DFT results

Task: estimate the DFT (r2SCAN) result for RuBi2O6 in #12.
Answer: mean atomic volume 13 A^3/atom